Computed values

| crystal | space group | system | method | remark | result |
|---|---|---|---|---|---|
| w-AlN | - | Zr-B pair (Zr_Al–B_Al), charge 0, spin 1/2, about C1 symmetry, nucleus: B with 4 N at 1.59 to 1.72 Å, part of the defect, 3.15 Å from the atom with the most spin | HSE06 hybrid DFT | in a test radical the isotropic part was over 25% off the all-electron value | principal ¹¹B hyperfine value (smallest in size) 30.3 MHz; principal ¹¹B hyperfine value (middle in size) 30.7 MHz; principal ¹¹B hyperfine value (largest in size) 36.3 MHz; core-polarization part of the isotropic ¹¹B hyperfine coupling -1.30 MHz |
| SiO₂/4H-SiC (polar faces) | - | C atom (bonded to 1 C at 1.66 Å and 3 Si at 1.91 to 1.94 Å; bonded to the added C; 6.4 Å into the 4H-SiC from the interface at the Si face (0001) of 4H-SiC) at C on Si's site (charge 0; 5.8 Å into the 4H-SiC from the interface at the Si face (0001) of 4H-SiC) in a stack | HSE06 ΔSCF | atoms' shifts narrowly missed their lab check; one small model of the interface | core-level C 1s binding-energy shift (relative to the same atom without the defect) 0.68 eV |
| fluorinated m-HfO₂(1̄11) at a coverage of 18.3 F atoms nm⁻² | - | Si atom (bonded to H and 3 C) of intact adsorbed SiHMe3, coverage = 0.76/nm2 | HSE06 ΔSCF on r2SCAN+rVV10 geometries | not checked against measurements; the surface is metastable, as it has a lower form; a bond of the surface opens | core-level Si 2p3/2 binding-energy shift (relative to Si bonded to H and 3 C in gaseous SiHMe3) 0.49 eV |
| Sn at the Σ7 (0001) twist grain boundary in hcp Ru | - | substituting for Ru, 2.26 solute atoms per nm² | LAK + Landauer transport | the same calculation in r2SCAN missed its lab check on pure metals' clean boundaries; the solute changed the boundary's structure; may not be converged | specific resistance added to the clean boundary's 0.315 fΩ m²; specific resistance 0.948 fΩ m²; mean electron reflection probability 61.6 %; Landauer conductance per area 0.6500 ×10¹⁵ S/m² |
| CuCl₂ bulk phase | C2/m | etch reaction CuCl2(s) + 2 Htfac(g) → Cu(tfac)2(g) + 2 HCl(g) (tfac = trifluoroacetylacetonate) | r2SCAN+rVV10 | - | overall reaction energy per atom removed 1.47 eV |
| α-cristobalite SiO₂(101) slab with 4.9 single Si–OH groups per square nanometer of surface | - | reaction Ge-O-H* + GaMe3 → Ge-O-GaMe2* + CH4 (next cycle's ligand exchange; following O-H* + GeCl4 → O-GeCl3* + HCl and then O-GeCl3* + H2O → O-GeCl2(OH)* + HCl and then O-GeCl2(OH)* + H2O → O-GeCl(OH)2* + HCl and then O-GeCl(OH)2* + H2O → O-Ge(OH)3* + HCl; the grafted Ge is bonded to one O of the surface), cell area 1.63 nm² | r2SCAN+rVV10 | this method missed its lab check on barriers | activation barrier (from the adsorbed state) 0.74 eV; transition-state energy (relative to the separated reactants) -0.13 eV; reverse barrier (from the adsorbed products) 1.50 eV; overall barrier (largest rise from any state to a later one, desorption included) 0.74 eV |
| α-BeO | - | vacancy-Ti pair (Vac_Be–Ti_Be), in the energetically most favorable arrangement on its migration route | r2SCAN meta-GGA | a rival form or path lies close; not checked against measurements | lowest principal value of the elastic dipole (positive if it expands the crystal) (charge 0) 3.5 eV; middle principal value of the elastic dipole (positive if it expands the crystal) (charge 0) 13.6 eV; highest principal value of the elastic dipole (positive if it expands the crystal) (charge 0) 18.4 eV |
| monoclinic ZrO₂ | - | vacancy-Mg pair (Vac_O–Mg_Zr), charge +1, spin 1/2, on the O site with 3 Zr at a mean 2.09 Å, about C1 symmetry, nucleus: Zr with 7 O at 2.03 to 2.27 Å, 2.21 Å from the atom with the most spin | HSE06 hybrid DFT | this charge is never the stable one; the isotropic part is numerically unsure by about 3 MHz; the isotropic part lacks core polarization | isotropic ⁹¹Zr hyperfine coupling a 9.25 MHz |